[r2SCAN+rVV10] bilayer of GaSe-type In2SeTe (Te-In-In-Se from the bottom) on GaSe-type In2SeTe (Se-In-In-Te from the bottom) with its upper layer shifted 5/12 of the cell's long diagonal from AbbA AccA stacking, sites lettered from the bottom, anions in capitals, AbbA BaaB is at 1/3 (remark: not checked against measurements): energy referenced to the AbbA BaaB stacking configuration = 11.40 meV per unit cell, van der Waals gap (distance between facing atomic planes) = 3.512 angstrom
[r2SCAN+rVV10] a bilayer of GaSe-type In2SSe (S-In-In-Se from the bottom) on InSe in AbbA AccA stacking, sites lettered from the bottom, anions in capitals, strained to a common lattice (remark: not checked against measurements): energy referenced to the AbbA BaaB stacking configuration = 88.12 meV per unit cell, van der Waals gap (distance between facing atomic planes) = 3.828 angstrom, electrostatic potential offset between vacuum plateaus (top minus bottom) = 190.3 mV
[HSE06-D3(BJ) on r2SCAN+rVV10 geometries] bilayer of GaSe-type Ga2SSe (S-Ga-Ga-Se from the bottom) on GaS in AbbA CbbC stacking, sites lettered from the bottom, anions in capitals, strained to a common lattice (remark: not checked against measurements; sensitive to the layer spacing, which this method didn't relax): energy referenced to the AbbA BaaB stacking configuration = -2.05 meV per unit cell
[rev-vdW-DF2] bilayer of GaSe-type GaInTe2 (Te-Ga-In-Te from the bottom) on GaSe-type GaInTe2 (Te-In-Ga-Te from the bottom) in AbbA CbbC stacking, sites lettered from the bottom, anions in capitals (remark: not checked against measurements; sensitive to the choice of valence shells): energy referenced to the AbbA BaaB stacking configuration = -14.74 meV per unit cell, van der Waals gap (distance between facing atomic planes) = 3.223 angstrom